When Al5CoNb [P4/mmm, #123] is calculated with r2SCAN, the Co–Al nearest-neighbor distance is 2.40 Å, the distance between nearest aluminum atoms is 2.59 Å and the Nb–Al nearest-neighbor distance is 2.82 Å.

When Pd9Mn2Mg [P4/mmm, #123] is calculated with r2SCAN, the net spin moment is 0.00 Bohr magnetons per atom.